formula  symmetry  theory  remark  result  experiment
SbAs3Te2S4  P21  r²SCAN+D4  -  volume 27.8 Å³/atom  -
La2Re7  R-3m  r²SCAN  -  density 15.51 g/cm³; energy above competing phases 220 meV/atom; cohesive energy 6.52 eV/atom; states at Fermi level 1.02 per eV per atom  -
ZnPt2RhO6  Cmmm  r²SCAN  -  calculated band gap 0.00 eV  -
Fe2InCrSe6  C2/m  r²SCAN  -  net magnetic moment 0.30 μB/atom  -
beta-Mg2P2O7  C2/m  HSE  -  calculated least direct gap 7.76 eV; density 3.14 g/cm³; energy above competing phases 6 meV/atom  Mg2P2O7 (monoclinic, P21/c): density = 3.06 g/cm³
KYMn2O6  P4/mmm  r²SCAN  -  calculated band gap 0.83 eV  -
CuSO4  C2/c  a study of an altermagnet's splitting in HSE06 (with r²SCAN's k-mesh correction)  from a coarse k-mesh  mean altermagnetic splitting in HSE06 0.033 eV  -
Li4Ni3Mn3O10  P-1  r²SCAN+rVV10  -  density 5.09 g/cm³; energy above competing phases 25 meV/atom; cohesive energy 4.93 eV/atom  -
CrH3TeO6  R3  r²SCAN  -  net magnetic moment 0.27 μB/atom  -
ordered SrTa0.5Nb0.5O3  P4/mcc  r²SCAN  -  formation energy -3.12 eV/atom  -
ordered K0.25Li0.75I  Pmn21  r²SCAN  -  formation energy -1.43 eV/atom  -
CsSbCl6  R-3  GGA-PBE  -  density 2.79 g/cm³; energy above competing phases 14 meV/atom; cohesive energy 2.61 eV/atom  -
orthorhombic NaClO4  Cmcm  r²SCAN  -  electronic permittivity by r2SCAN 2.17  -
BeAl2O4  P-3m1  r²SCAN  -  density 3.68 g/cm³; energy above competing phases 60 meV/atom; cohesive energy 6.36 eV/atom  BeAl2O4 (chrysoberyl, Pnma): density = 3.7 g/cm³ (from specific gravity)
BaVO2  P4/mmm  r²SCAN+U  -  volume 15.7 Å³/atom  -
Tl3WO3F3  Cm  r²SCAN+rVV10  -  density 8.39 g/cm³; energy above competing phases -28 meV/atom; cohesive energy 4.76 eV/atom  -